## RuAgCsBr5Cl (P1, No. 1)
DFT-PBEsol results
average nearest-neighbor distance for bromine atoms: 2.468 Å

## LiRbH2BrCl3 (P1, No. 1)
DFT-PBEsol results
average nearest-neighbor distance for bromine atoms: 1.803 Å

## CsPbInBr5Cl (P1)
DFT-PBEsol results
average nearest-neighbor distance for bromine atoms: 2.688 Å

## Rb2TeBr3ClI2 (Cm, No. 8)
DFT-r2SCAN results
average nearest-neighbor distance for bromine atoms: 2.720 Å
average nearest-neighbor distance for chlorine atoms: 2.563 Å

## YbCs2Br3Cl (Immm, No. 71)
DFT-r2SCAN results
average nearest-neighbor distance for bromine atoms: 2.843 Å

## AuCuRb2I4Br2 (Fmmm, No. 69)
DFT-HSE06 results
average nearest-neighbor distance for bromine atoms: 2.459 Å